Calculations on Cs3Mo4O4(PO4)3 [P1] with r²SCAN+U yield an electron density-of-states effective mass of 5.6 m_e, a 300 K effective density of conduction-band states NC of 3.3e+20 cm⁻³, a gap to the next-higher conduction band in the same spin channel of 0.04 eV, an energy offset to the CBM of the other spin channel of 1.16 eV, a hole mass of 4.8 m_e and a hole DOS mass mdh of 3.6 m_e.
Calculations on Cr₂InNa₃Se₆ [C2/m, monoclinic] with r2SCAN yield an electron density-of-states effective mass of 2.3 m_e, a 300 K effective density of conduction-band states NC of 8.6e+19 cm⁻³, a gap to the next-higher conduction band in the same spin channel of 0.06 eV, an energy offset to the CBM of the other spin channel of 0.24 eV, a hole mass of 1.5 m_e and a hole DOS mass mdh of 1.9 m_e.
Calculations on C10H18CdO9 [C2/c] with r²SCAN+rVV10 yield an electron density-of-states effective mass of 2.6 m_e, a 300 K effective density of conduction-band states NC of 1e+20 cm⁻³, a splitting between the lowest and second-lowest conduction bands of 0.00 eV, a hole mass of 8.8 m_e, a hole DOS mass mdh of 8.5 m_e and a valence band effective density of states Nv at 300 K of 6.3e+20 cm⁻³.
With r²SCAN+U, we obtain for CaNiNpO₆ [C2/c, monoclinic] an electron density-of-states effective mass of 23 m_e, a 300 K effective density of conduction-band states NC of 2.8e+21 cm⁻³, a gap to the next-higher conduction band in the same spin channel of 0.00 eV, a hole mass of 9.7 m_e, a hole DOS mass mdh of 11 m_e and a valence band effective density of states Nv at 300 K of 9.2e+20 cm⁻³.